First-principles data

compound	system	method	result
transition state of the gas-phase protolysis Ni(CH2CHCH2)Cp + H2O2 → Ni(OOH)Cp + CH3CHCH2	on the triplet surface	ωB97X-D3(BJ)	bond-forming H···C distance 1.43 Å; H–C Mayer bond order (forming bond) 0.50
transition state of the gas-phase protolysis Pt(CH3)Cp(OH)2 + H2O → PtCp(OH)3 + CH4	on the singlet surface	ωB97X-D3(BJ)	bond-forming H···C distance 1.33 Å; H–C Mayer bond order (forming bond) 0.52
pre-reactive complex for the protonolysis reaction Al(CH₃)(NH₂)Cl + NH₃ → Al(NH₂)₂Cl + CH₄ in the gas phase	in the singlet electronic state	ωB97X-D3(BJ)	H–C separation for the bond created by the reaction 3.32 Å; hydrogen-carbon bond order from Mayer analysis for the bond that the reaction forms 0.00
product complex of the gas-phase protolysis ScCp3 + CH3OH → Sc(CH3O)Cp2 + CpH	in the singlet electronic state	ωB97X-D3(BJ)	H–C separation for the bond created by the reaction 1.11 Å; hydrogen-carbon bond order from Mayer analysis for the bond that the reaction forms 0.90
the transition state of the gas-phase protolysis Pt(CH2CHCH2)2 + HI → Pt(CH2CHCH2)I + CH3CHCH2	singlet path, step 1 of 2	ωB97X-D3(BJ)	H–C separation for the bond created by the reaction 2.41 Å; hydrogen-carbon bond order from Mayer analysis for the bond that the reaction forms 0.07
transition state of the gas-phase silylation Ru(CH2CHCH2)2(cod) + SiH4 → Ru(CH2CHCH2)(SiH3)(cod) + CH3CHCH2	singlet path; cod: 1,5-cyclooctadiene	ωB97X-D3(BJ)	bond-forming H···C distance 1.65 Å; H–C Mayer bond order (forming bond) 0.21
the transition state of the gas-phase protolysis Al(C2H5)F2 + HF → AlF3 + C2H6	singlet path	ωB97X-D3(BJ)	bond-forming H···C distance 1.61 Å; H–C Mayer bond order (forming bond) 0.24
reactant complex of the gas-phase protolysis MoH2(EtCp)2 + CH3OH → MoH2(CH3O)(EtCp) + EtCpH	singlet; EtCpH: 1-ethylcyclopentadiene	ωB97X-D3(BJ)	H–C separation for the bond created by the reaction 2.90 Å; hydrogen-carbon bond order from Mayer analysis for the bond that the reaction forms 0.00
saddle point for the gas-phase Al(CH₃)₃ + PH₃ → Al(CH₃)₂(PH₂) + CH₄ protonolysis reaction	on the singlet surface	ωB97X-D3(BJ)	bond-forming H···C distance 1.53 Å; H–C Mayer bond order (forming bond) 0.29